1. α-quartz SiO2(0001) with a silanol number of 9.7 OH/nm² (all geminal), etch step (*O)SiCl3 + HCl(g) + H2O(g) → *OH + H2O(g) + SiCl4(g) (HCl breaking the last Si-O back bond, with H2O as the proton's relay; once the site has reacted with 1 HCl), A_cell = 1.44 nm²: HSE06-D3(BJ)//r²SCAN+rVV10 with a ωB97M-V cluster correction (remark: not checked against measurements; a proton is already shared or passed in the adsorbed state) total adsorption energy of the two co-adsorbed reactants (negative for exothermic adsorption) -1.00 eV
2. β-Si3N4(0001) surface with 6.0 NH2 groups and 6.0 NH groups per nm², etch step (*N)2(*NH)Si(OH) + H2O(g) + NH3(g) → (*N)2Si(OH)2···*NH2 + NH3(g) (H2O adding across the Si-N back bond (to *NH), with NH3 as the proton's relay), A_cell = 1.50 nm²: HSE06-D3(BJ)//r²SCAN+rVV10 with a CCSD(T) cluster correction (remark: not checked against measurements) total adsorption energy of the two co-adsorbed reactants (negative for exothermic adsorption) -0.85 eV, energy of the separated products relative to the separated reactants 1.28 eV, ΔE (separated reactants → adsorbed products) 0.85 eV